## trigonal Mg2GeO4 (magnesium orthogermanate) (space group P-3m1, no. 164)
v2-sregTM results
electron effective mass m*: 0.37 m_0

## tetragonal InGa4As5 (space group I-4m2, no. 119)
DFT (r2SCAN) results
electron effective mass m*: 0.04 m_0

## monoclinic Rh2SbAsSe2 (space group P21, no. 4)
r2SCAN+SOC results
electron effective mass m*: 0.41 m_0

## Ba4Si2SeS7 (space group P1)
DFT (r2SCAN) results
electron effective mass m*: 0.86 m_0

## rhombohedral ZnCd2BeS4 (space group R3m, no. 160)
DFT (LDA) results
electron effective mass m*: 0.17 m_0

## tetragonal Al2BeTe4 (space group I-4, no. 82)
DFT-PBEsol results
remark: doubtful
electron effective mass m*: 1.43 m_0

## NaAgMgSiTe4 (space group I-4)
DFT (LDA) results
electron effective mass m*: 0.15 m_0

## Ga4AlBN6 (space group R3)
r2SCAN+D4 results
electron effective mass m*: 0.27 m_0

## tetragonal In2CdSiAs4 (space group I-42m, no. 121)
HISS+SOC results
electron effective mass m*: 0.07 m_0

## tetragonal ZrRb2Br5I (space group I4mm, no. 107)
TASK results
remark: doubtful
electron effective mass m*: 2.11 m_0

## monoclinic LaRbKSbSe4 (space group P2/m, no. 10)
DFT-PBEsol results
remark: doubtful
electron effective mass m*: 0.27 m_0

## tetragonal Mg2GeSe4 (space group I-42m, no. 121)
PBEsol+D3 results
remark: doubtful: it relaxed to a cell whose proportions differ from the given one's by over 8%
electron effective mass m*: 0.73 m_0

## ZnTa2O6 (space group C2/m)
DFT-PBEsol results
electron effective mass m*: 0.89 m_0

## orthorhombic Au2Cs3I (space group Immm, no. 71)
TASK results
electron effective mass m*: 0.64 m_0

## TiSi3C4 (space group P3m1)
DFT (r2SCAN) results
electron effective mass m*: 0.92 m_0

## tetragonal Ca2RbKAsSb (space group P4mm, no. 99)
DFT (r2SCAN) results
electron effective mass m*: 0.27 m_0